We ran hybrid DFT (HSE06) on Bi2OS2 (C2/m) and found that its calculated monolayer bandgap E_g is 2.73 eV.
We ran hybrid DFT (HSE06) on I2 Pb1 (No. 164) and found that its calculated monolayer bandgap E_g is 3.30 eV.
We ran hybrid DFT (HSE06) on Cl1 O1 Ti1 (No. 59) and found that its calculated monolayer bandgap E_g is 2.36 eV.
We ran hybrid DFT (HSE06) on I1 O1 Pr1 (No. 129) (remark: 4f levels left out) and found that its calculated monolayer bandgap E_g is 4.86 eV.
When Bi1 Cl6 Yb1 (No. 5) is calculated with hybrid DFT (HSE06), the calculated monolayer bandgap E_g is 2.99 eV.
We ran hybrid DFT (HSE06) on CH₅NTeZn (No. 61) and found that its calculated monolayer bandgap E_g is 3.60 eV.
We ran hybrid DFT (HSE06) on Sb2 Sn1 Te4 (No. 166) and found that its calculated monolayer bandgap E_g is 0.88 eV.
We ran hybrid DFT (HSE06) on C₁₄H₂₀Cl₂N₂Na₂O₇S₂ (No. 5) and found that its calculated monolayer bandgap E_g is 4.77 eV.
When CmI₃ (No. 148) is calculated with hybrid DFT (HSE06), the calculated monolayer bandgap E_g is 4.03 eV.
We ran hybrid DFT (HSE06) on C34H28CaN2O8P2 (C2) and found that its calculated monolayer bandgap E_g is 3.78 eV.
We ran r2SCAN+rVV10 on AsPoBr (P3m1) and found that its calculated monolayer bandgap E_g is 1.41 eV and its calculated minimum vertical band gap of the free-standing layer is 1.83 eV.
When As1 Ga1 S1 Si1 (No. 156) is calculated with hybrid DFT (HSE06), the calculated monolayer bandgap E_g is 2.82 eV.
We ran hybrid DFT (HSE06) on C14H18CuMo4N10O13 (P-1) and found that its calculated monolayer bandgap E_g is 3.85 eV.
When CuSbS3 (R-3) is calculated with hybrid DFT (HSE06), the calculated monolayer bandgap E_g is 1.23 eV.
When F2 O6 P2 Ti1 (No. 147) is calculated with hybrid DFT (HSE06), the calculated monolayer bandgap E_g is 5.09 eV.
When Cu2 S3 Zr1 (No. 11) is calculated with hybrid DFT (HSE06), the calculated monolayer bandgap E_g is 1.48 eV.
We ran r2SCAN+rVV10 on Ni2 Sb1 Te2 (No. 194) and found that its calculated monolayer bandgap E_g is 0.00 eV.
When S1 Se1 Sn1 (No. 31) is calculated with hybrid DFT (HSE06), the calculated monolayer bandgap E_g is 1.71 eV.
We ran hybrid DFT (HSE06) on Pd1 S1 Se1 (No. 19) and found that its calculated monolayer bandgap E_g is 2.30 eV.
When Sn2S3 (P21/m) is calculated with r2SCAN+rVV10, the calculated monolayer bandgap E_g is 1.28 eV, the calculated minimum vertical band gap of the free-standing layer is 1.65 eV and the calculated monolayer bandgap with SOC is 1.28 eV.
When Sb2OSeS (C2/m) is calculated with hybrid DFT (HSE06), the calculated monolayer bandgap E_g is 2.47 eV.
When Cu1 I1 (No. 129) is calculated with r2SCAN+rVV10, the calculated monolayer bandgap E_g is 2.60 eV and the calculated monolayer bandgap with SOC is 2.42 eV.
We ran r2SCAN+rVV10 on NbS2 (P1) (layer: kind 2 of 3) and found that its calculated monolayer bandgap E_g is 0.00 eV.
We ran hybrid DFT (HSE06) on Se6 Ta2 V1 (No. 12) and found that its calculated monolayer bandgap E_g is 0.64 eV.